Computed values

With r2SCAN+U, we obtain for Cs2Ni2W3O12 [P213] (temperature: 200) (remark: without scattering by spins) a phonon thermal conductivity κph in the direction where it is highest, from the Boltzmann equation with r2SCAN+U at 200 K of 0.88 W/m·K, an average lattice thermal conductivity of the isotopically pure crystal at 200 K (BTE, r2SCAN+U) of 0.88 W/m·K, a BTE-calculated LTC along the a axis at 200 K using r2SCAN+U of 0.88 W/m·K, a lattice thermal conductivity along the b axis at 200 K (BTE, r2SCAN+U) of 0.88 W/m·K and a c-axis lattice thermal conductivity at 200 K from the Boltzmann transport equation with r2SCAN+U of 0.88 W/m·K.